When Mg3SSe2 (Immm) is calculated with r²SCAN, the maximum first-shell bond length around selenium is 2.751 Å.